Calculated properties

| Crystal | Space group | Case | Functional | V/N [A^3/atom] |
|---|---|---|---|---|
| Pb2MgS2Se | I4/mmm, tetragonal | at 8 GPa | DFT (LDA) | 21 |